First-principles data

Formula, Space group, System, Theory, Remark, Result
H_O (one H on an O site) in amorphous In-Ga-Zn oxide with In:Ga:Zn = 2:1:3, -, "charge 0, with H bonded to Zn at 1.62 Å, Zn at 1.71 Å, and 2.58 Å from the nearest O", DFT-r2SCAN, a learned potential made the glass, net charge on H by Bader partitioning -0.42 e
V2AlC, P63/mmc, "H migration by the interstitial mechanism, at the highest saddle for diffusion within the (001) plane, H next to 1 Al and 2 V", DFT-r2SCAN, -, QTAIM atomic charge q(H) -0.87 e; QTAIM atomic basin volume of H 5.8 Å³
Ni3Al (trinickel aluminide), #221, "V_Al–H complex, H next to 5 Ni, one Ni atom moved from its own site to a site of Al", DFT-r2SCAN, "run without spin, though r2SCAN would give the crystal moments", QTAIM atomic charge q(H) -0.21 e; QTAIM atomic basin volume of H 3.4 Å³
H_O in low-density a-InGaZnO4 (5.24 g/cm³), -, "charge 0, with H bonded to Zn at 1.54 Å, In at 2.30 Å, and 2.47 Å from the nearest O", DFT-r2SCAN, a learned potential made the glass, net charge on H by Bader partitioning -0.39 e
interstitial H in amorphous In-Zn oxide (In:Zn = 1:1), -, "charge 0, with H bonded to Zn at 1.63 Å, Zn at 1.87 Å, In at 2.42 Å, and 2.20 Å from the nearest O", DFT-r2SCAN, a learned potential made the glass, net charge on H by Bader partitioning -0.28 e
an O vacancy holding one H in amorphous In-Ga-Zn oxide (In:Ga:Zn = 1:4:1), -, "charge 0, with H bonded to Ga at 1.82 Å, Ga at 1.85 Å, and 2.64 Å from the nearest O", DFT-r2SCAN, a learned potential made the glass, net charge on H by Bader partitioning -0.47 e
Ti (titanium), #194, "point defect H_i, most stable site, H next to 6 Ti", DFT-r2SCAN, -, QTAIM atomic charge q(H) -0.75 e; QTAIM atomic basin volume of H 5.7 Å³
Mo2C (molybdenum hemicarbide), #60, "H_i migration, at the highest saddle for diffusion along [001], H next to 3 Mo and 1 C", DFT-r2SCAN, -, QTAIM atomic charge q(H) -0.45 e; QTAIM atomic basin volume of H 3.7 Å³
WN (tungsten mononitride), #221, "point defect H_i, most stable site, H next to 6 W", DFT-r2SCAN, -, QTAIM atomic charge q(H) -0.49 e; QTAIM atomic basin volume of H 3.5 Å³
an O vacancy holding one H in amorphous In-Ga-Zn oxide (In:Ga:Zn = 4:2:3), -, "charge 0, with H bonded to Ga at 1.68 Å, Zn at 1.91 Å, and 2.64 Å from the nearest O", DFT-r2SCAN, a learned potential made the glass, net charge on H by Bader partitioning -0.44 e
C (carbon), #227, "interstitial hydrogen at a coherent (111) twin boundary, charge +1", DFT-r2SCAN, -, "Bader charge on H at the most stable fault site -0.05 e; nearest-neighbor distance of H at the most stable fault site 1.129 angstrom; Bader charge of H far from the fault -0.05 e; distance between H and its closest neighboring atom, far from the fault 1.128 angstrom"
single H substituting for one O in amorphous In–Zn oxide of composition In:Zn = 2:1, -, "charge 0, with H bonded to Zn at 1.73 Å, In at 1.83 Å, and 2.24 Å from the nearest O", DFT-r2SCAN, a learned potential made the glass, net charge on H by Bader partitioning -0.42 e
an O vacancy holding one H in amorphous In-Zn oxide (In:Zn = 1:5), -, "charge 0, with H bonded to Zn at 1.75 Å, Zn at 1.80 Å, and 2.70 Å from the nearest O", DFT-r2SCAN, a learned potential made the glass, net charge on H by Bader partitioning -0.48 e
H_O (one H on an O site) in amorphous In-Ga-Zn oxide with In:Ga:Zn = 2:1:1, -, "charge 0, with H bonded to In at 1.81 Å, In at 2.11 Å, and 2.63 Å from the nearest O", DFT-r2SCAN, a learned potential made the glass, net charge on H by Bader partitioning -0.41 e
H_O (one H on an O site) in amorphous In-Ga-Zn oxide with In:Ga:Zn = 3:2:1, -, "charge 0, with H bonded to Ga at 1.76 Å, In at 1.84 Å, and 2.30 Å from the nearest O", DFT-r2SCAN, a learned potential made the glass, net charge on H by Bader partitioning -0.46 e
interstitial H in amorphous In-Ga-Zn oxide (In:Ga:Zn = 1:3:6), -, "charge 0, with H bonded to Zn at 1.70 Å, In at 2.30 Å, and 2.31 Å from the nearest O", DFT-r2SCAN, a learned potential made the glass, net charge on H by Bader partitioning -0.20 e
added hydrogen atom in amorphous MoN, -, "in one cell, at the most stable site, with nearby atoms N 1.03, N 2.16, Mo 2.34 Å away", DFT-r2SCAN, a learned potential made the glass, atoms-in-molecules (AIM) net charge on the H atom 0.38 e; approx. partial volume V_H -0.1 Å³; maximum atomic displacement in the host (occurring for N) 0.44 angstrom
Cu (copper), #225, "brittle cleavage on a (111) plane containing an interstitial hydrogen layer, 9.04 H per nm² or 1 per 2 primitive cells of the plane, neutral cell, cut between atomic planes 2.06 Å apart, with H in the crystal before cleaving", DFT-r2SCAN, -, QTAIM atomic charge q(H) -0.28 e; shortest H-Cu interatomic distance 1.83 angstrom; elongation along the sheet normal 0.17 angstrom